Calculated properties

PET-OMat-S+D3(BJ) (machine-learned potential) run on Mo3 S8 W1 [P-6m2], +0.75% axial strain in the [11-20] direction finished: average volume per atom = 17.6 Å³ per atom
DFT (PBE) run on Ag1 Al2 Cu1 [Pmm2], +4.5% axial strain in the [001] direction finished: average volume per atom = 15.6 Å³ per atom
DFT (PBEsol) run on Ca3NCl3 [Pm-3m], at 2 GPa finished: average volume per atom = 20.8 Å³ per atom
GFN1-xTB (tight binding) run on C2 Ge2 Nb1 Si3 [Amm2] (remark: doubtful: it relaxed to a cell whose proportions differ from the given one's by over 8%) finished: average volume per atom = 16.3 Å³ per atom